First-principles data

## Ti4AlN3 MAX phase, indium replacing aluminum, x_In = 12.5%
r²SCAN results
theoretical gap between filled and empty levels: 0.000 eV